Simulation summary

GeF2 (space group Pnma) by rev-vdW-DF2 => energy per atom referenced to the P212121 structure 12.73 meV per atom
β-quartz SiO2 by WC (remark: doubtful: it includes the strain energy of another functional's geometry) => energy per atom referenced to the P212121 structure 13.07 meV per atom